Relaxed structures from a DFT study of Si substituting for Mo at the asymmetric 60° grain boundary (-9 3 4)/(-5 -1 20) in C11b MoSi2

They can include metastable forms and reference structures, such as a clean host or a free molecule. Learned potentials proposed many of the starting structures, and made any amorphous part.

The guest in the perfect crystal (Mo95Si193), relaxed in r2SCAN:
288
Lattice="16.3259 0 0 6.2792 15.6866 0 -6.9071 6.6368 15.0217" pbc="T T T"
Si 8.184 1.293 0.115
Si 11.306 9.13 0.106
Si 16.305 2.606 0.207
Si 19.464 10.454 0.209
Mo 8.163 3.9 0.315
Mo 11.304 11.764 0.316
Si 16.321 5.179 0.416
Si 19.463 13.021 0.416
Si 8.165 6.517 0.525
Mo 16.329 7.789 0.624
Si 11.432 14.312 0.606
Mo 19.486 15.639 0.621
Si 8.161 9.083 0.732
Si 5.152 1.265 0.818
Si 13.183 2.569 0.836
Si 16.329 10.403 0.836
Mo 5.026 3.827 0.937
Mo 8.166 11.723 0.935
Si 13.185 5.134 1.043
Si 16.336 12.971 1.046
Si 5.027 6.461 1.149
Si 8.093 14.303 1.215
Mo 13.188 7.746 1.253
Mo 16.335 15.588 1.254
Si 1.814 1.175 1.42
Si 5.024 9.026 1.355
Si 10.057 2.518 1.467
Si 13.19 10.351 1.464
Mo 1.888 3.767 1.554
Mo 5.024 11.64 1.565
Si 10.05 5.087 1.67
Si 13.224 12.906 1.691
Si 1.883 6.407 1.774
Si 5.01 14.245 1.79
Mo 10.047 7.7 1.879
Mo 13.212 15.537 1.891
Si 15.056 1.141 1.997
Si 18.211 8.974 1.98
Si 6.945 2.48 2.113
Si 10.048 10.308 2.094
Mo 15.071 3.748 2.192
Mo 18.213 11.589 2.19
Si 6.911 5.039 2.296
Si 10.047 12.877 2.312
Si 15.07 6.362 2.401
Si 18.216 14.202 2.406
Mo 6.909 7.646 2.502
Mo 10.045 15.491 2.459
Si 15.074 8.924 2.607
Si 18.216 16.772 2.613
Si 3.768 2.409 2.729
Si 6.906 10.255 2.714
Mo 11.934 3.699 2.818
Mo 15.077 11.538 2.819
Si 3.77 4.98 2.923
Si 6.893 12.817 2.937
Si 11.932 6.314 3.029
Si 15.097 14.148 3.044
Mo 3.768 7.589 3.125
Mo 6.897 15.436 3.144
Si 11.933 8.876 3.235
Si 3.768 10.203 3.339
Si 15.097 16.724 3.25
Si 0.614 2.367 3.356
Mo 8.797 3.651 3.446
Mo 11.933 11.492 3.442
Si 0.628 4.932 3.544
Si 3.764 12.771 3.552
Si 8.794 6.264 3.656
Si 11.95 14.095 3.666
Mo 0.631 7.54 3.753
Mo 3.769 15.387 3.76
Si 8.79 8.827 3.861
Si 11.95 16.676 3.873
Si 13.81 2.316 3.973
Si 16.959 10.153 3.967
Mo 5.653 3.596 4.066
Mo 8.791 11.443 4.065
Si 13.815 4.883 4.173
Si 16.962 12.721 4.177
Si 5.653 6.212 4.278
Si 8.779 14.048 4.291
Mo 13.815 7.494 4.383
Mo 16.961 15.337 4.385
Si 5.651 8.775 4.485
Si 8.78 16.622 4.497
Si 10.682 2.266 4.598
Si 13.817 10.104 4.593
Mo 2.512 3.544 4.688
Mo 5.651 11.389 4.695
Si 10.679 4.835 4.802
Si 13.823 12.671 4.805
Si 2.512 6.16 4.901
Si 5.639 13.999 4.922
Mo 10.677 7.445 5.015
Mo 13.819 15.287 5.006
Si 2.514 8.725 5.107
Si 5.64 16.57 5.128
Si 10.675 10.055 5.22
Si 13.822 17.901 5.225
Mo -0.627 3.496 5.321
Mo 2.514 11.339 5.321
Si 7.536 4.783 5.426
Si 10.675 12.621 5.426
Si -0.626 6.111 5.526
Si 2.513 13.952 5.538
Mo 7.535 7.394 5.633
Mo 10.669 15.238 5.6
Si 15.702 8.676 5.732
Si 18.839 16.52 5.744
Si 7.533 10.005 5.844
Si 10.675 17.85 5.844
Mo 15.701 11.29 5.946
Mo 12.56 3.449 5.951
Si 4.395 4.73 6.048
Si 7.531 12.572 6.056
Si 12.561 6.062 6.157
Si 15.704 13.903 6.161
Mo 4.395 7.341 6.256
Mo 7.533 15.186 6.259
Si 12.561 8.626 6.362
Si 15.703 16.47 6.368
Si 4.394 9.954 6.469
Si 7.532 17.798 6.473
Mo 9.42 3.398 6.575
Mo 12.558 11.24 6.571
Si 1.258 4.679 6.671
Si 4.393 12.522 6.681
Si 9.416 6.011 6.783
Si 12.562 13.853 6.782
Mo 1.258 7.292 6.881
Mo 4.394 15.136 6.891
Si 9.415 8.576 6.989
Si 12.561 16.418 6.988
Si 1.259 9.907 7.091
Si 4.393 17.749 7.1
Mo 6.277 3.344 7.195
Mo 9.418 11.19 7.197
Si -1.881 4.631 7.296
Si 1.257 12.474 7.302
Si 6.275 5.96 7.404
Si 9.415 13.802 7.408
Mo -1.881 7.243 7.511
Mo 1.256 15.087 7.515
Si 6.274 8.525 7.611
Si 9.415 16.367 7.614
Si 14.446 9.858 7.714
Si 17.581 17.699 7.723
Mo 6.276 11.139 7.824
Mo 9.417 18.98 7.819
Si 11.3 4.578 7.927
Si 14.443 12.424 7.927
Si 3.139 5.909 8.027
Si 6.275 13.752 8.039
Mo 14.441 15.036 8.136
Mo 11.306 7.191 8.162
Si 3.139 8.476 8.234
Si 6.277 16.317 8.244
Si 11.3 9.808 8.344
Si 14.441 17.647 8.347
Mo 6.279 18.932 8.45
Si 8.156 4.528 8.548
Mo 3.138 11.09 8.451
Si 0.01 5.858 8.642
Si 11.301 12.374 8.551
Si 3.137 13.704 8.664
Mo 8.157 7.142 8.761
Si 0.01 8.429 8.848
Mo 11.299 14.985 8.752
Si 3.138 16.269 8.87
Si 8.155 9.757 8.968
Si 11.3 17.596 8.97
Mo 0 11.04 9.076
Mo 3.14 18.883 9.079
Si 5.018 4.477 9.174
Si 8.16 12.323 9.179
Si -3.132 5.804 9.268
Si 0 13.654 9.286
Mo 5.016 7.091 9.387
Mo 8.162 14.935 9.388
Si 13.195 8.384 9.474
Si 16.324 16.218 9.493
Si 5.017 9.707 9.595
Si 8.162 17.545 9.597
Mo 13.187 10.989 9.702
Mo 16.322 18.832 9.705
Si 1.886 4.427 9.798
Si 5.02 12.274 9.806
Si 10.025 5.754 9.902
Si 13.186 13.603 9.91
Mo 1.88 7.041 10.013
Mo 5.021 14.887 10.019
Si 10.025 8.332 10.108
Si 13.184 16.166 10.116
Si 1.886 9.657 10.219
Si 5.022 17.496 10.225
Mo 10.043 10.938 10.328
Mo 13.181 18.78 10.326
Si 1.883 12.226 10.431
Si 5.034 20.061 10.412
Si 6.888 5.706 10.525
Si 10.043 13.551 10.536
Mo -1.248 6.993 10.627
Mo 1.882 14.841 10.646
Si 6.888 8.278 10.732
Si 10.045 16.115 10.741
Si -1.245 9.613 10.831
Si 1.881 17.452 10.848
Mo 6.903 10.888 10.953
Mo 10.042 18.73 10.952
Si 1.873 20.026 11.041
Si -1.257 12.174 11.055
Si 3.761 5.657 11.157
Si 6.904 13.502 11.164
Mo 11.926 6.941 11.268
Mo -1.257 14.785 11.268
Si 3.761 8.226 11.364
Si 6.907 16.065 11.369
Si 11.92 9.546 11.458
Si 15.068 17.397 11.476
Mo 3.762 10.839 11.581
Mo 6.903 18.682 11.581
Si 11.928 12.118 11.676
Si 15.055 19.963 11.674
Si 0.634 5.604 11.773
Si 3.766 13.454 11.79
Mo 8.763 6.892 11.879
Mo 11.929 14.728 11.89
Si 0.634 8.18 11.98
Si 3.768 16.021 11.995
Si 8.776 9.506 12.094
Si 11.928 17.342 12.1
Mo 0.624 10.787 12.207
Mo 3.761 18.662 12.215
Si -2.477 5.566 12.326
Si 8.789 12.07 12.307
Si 11.921 19.911 12.303
Si 0.627 13.405 12.414
Mo 5.634 6.84 12.518
Si -2.477 8.131 12.531
Mo 8.79 14.681 12.518
Si 0.625 15.973 12.621
Si 5.642 9.457 12.724
Si 8.792 17.293 12.726
Mo -2.517 10.706 12.833
Mo 0.633 18.613 12.839
Si 5.649 12.024 12.934
Si 8.792 19.86 12.932
Si -2.511 13.347 13.038
Si 0.563 21.22 13.002
Mo 5.648 14.638 13.146
Mo 2.479 6.789 13.152
Si 10.611 8.054 13.205
Si 13.813 15.914 13.245
Si 2.513 9.408 13.353
Si 5.657 17.246 13.354
Mo 10.681 10.653 13.458
Mo 13.812 18.528 13.454
Si 2.513 11.975 13.56
Si 5.668 19.817 13.555
Si 10.672 13.294 13.664
Si 13.794 21.137 13.652
Mo -0.669 6.738 13.786
Mo 2.509 14.595 13.773
Si 7.515 8.031 13.86
Si 10.674 15.862 13.871
Si -0.612 9.351 13.974
Si 2.512 17.194 13.981
Mo 7.533 10.637 14.081
Mo 10.674 18.478 14.082
Si -0.623 11.922 14.185
Si 2.517 19.733 14.188
Si 7.533 13.25 14.291
Si 10.674 21.091 14.292
Mo -0.628 14.534 14.395
Si -3.543 6.678 14.533
Si 4.395 7.974 14.499
Si 7.537 15.812 14.5
Si -3.761 9.332 14.611
Si -0.633 17.148 14.606
Mo 4.394 10.587 14.709
Mo 7.536 18.429 14.711
Si -3.767 11.872 14.812
Si -0.649 19.721 14.811
Si 4.396 13.203 14.92
Si 7.556 21.034 14.929
Mo 9.414 6.64 15.02
Mo -3.766 14.471 15.018
